DFT results

According to r2SCAN-D4//ωB97X-D3(BJ), the gas-phase reaction Rh(OH)2F4 + H2O → Rh(OH)3F3 + HF (remark: the same calculation in ωB97M-V missed its lab check on transition metals' reaction enthalpies) has a reaction enthalpy ΔHr (298 K) of 28.5 kJ mol⁻¹. At the ωB97M-V//ωB97X-D3(BJ) level, the gas-phase protolysis Ni(EtCp)2 + HI → Ni(EtCp)I + EtCpH (EtCpH: 1-ethylcyclopentadiene) (remark: this method missed its lab check on transition metals' reaction enthalpies) shows a reaction enthalpy ΔHr (298 K) of -13.2 kJ mol⁻¹, a reaction Gibbs energy ΔrG at 100 °C and 1 bar of -31.9 kJ mol⁻¹, a reaction Gibbs energy ΔrG at 200 °C and 1 bar of -36.6 kJ mol⁻¹, a reaction Gibbs energy ΔrG at 300 °C and 1 bar of -41.2 kJ mol⁻¹ and a reaction Gibbs energy ΔrG at 400 °C and 1 bar of -45.6 kJ mol⁻¹. According to r2SCAN-D4//ωB97X-D3(BJ), GaF3 + Al(N(CH3)2)3 → Ga(N(CH3)2)F2 + Al(N(CH3)2)2F (ligand exchange, gas phase) (remark: not checked against measurements) has a reaction enthalpy ΔHr (298 K) of -82.6 kJ mol⁻¹. According to r2SCAN-D4//ωB97X-D3(BJ), the gas-phase protolysis Co(CH2CHCH2)(CO)3 + (CH3)3CNH2 → Co((CH3)3CNH)(CO)3 + CH3CHCH2 (remark: the same calculation in ωB97M-V missed its lab check on transition metals' reaction enthalpies; a ground state's spin is unsure) has a reaction enthalpy ΔHr (298 K) of 93.1 kJ mol⁻¹. According to ωB97M-V//ωB97X-D3(BJ), SiH2I2 + SiF2 → SiH2ISiF2I (insertion, gas phase) has a reaction enthalpy ΔHr (298 K) of -115.5 kJ mol⁻¹, a reaction Gibbs energy ΔrG at 100 °C and 1 bar of -55.6 kJ mol⁻¹, a reaction Gibbs energy ΔrG at 200 °C and 1 bar of -39.1 kJ mol⁻¹, a reaction Gibbs energy ΔrG at 300 °C and 1 bar of -22.6 kJ mol⁻¹ and a reaction Gibbs energy ΔrG at 400 °C and 1 bar of -6.3 kJ mol⁻¹. According to PW6B95-D3(BJ)//ωB97X-D3(BJ), the formation of RuH(dmbd)(SH)(CO)2 by gas-phase oxidative addition of H2S to Ru(dmbd)(CO)2 (dmbd: 2,3-dimethylbutadiene) (remark: the same calculation in ωB97M-V missed its lab check on transition metals' reaction enthalpies; a species has a lower, rearranged form; the path may end in a higher isomer of the product) has a reaction enthalpy ΔHr (298 K) of -69.8 kJ mol⁻¹. At the ωB97M-V//ωB97X-D3(BJ) level, the ligand-exchange pathway from ReCl5 + AlH(CH3)2 to ReHCl4 + Al(CH3)2Cl in the gas phase (remark: not checked against measurements; strong spin-orbit coupling is left out) shows a reaction enthalpy ΔHr (298 K) of -117.8 kJ mol⁻¹, a reaction Gibbs energy ΔrG at 100 °C and 1 bar of -124.7 kJ mol⁻¹, a reaction Gibbs energy ΔrG at 200 °C and 1 bar of -126.3 kJ mol⁻¹, a reaction Gibbs energy ΔrG at 300 °C and 1 bar of -127.9 kJ mol⁻¹ and a reaction Gibbs energy ΔrG at 400 °C and 1 bar of -129.4 kJ mol⁻¹. At the PBE0-D3(BJ)//ωB97X-D3(BJ) level, the gas-phase protolysis Ir(CH2CHCHCH2)Cp + N2H4 → Ir(CH2CHCHCH2)(NH2NH) + CpH (remark: the same calculation in ωB97M-V missed its lab check on transition metals' reaction enthalpies) shows a reaction enthalpy ΔHr (298 K) of 151.2 kJ mol⁻¹.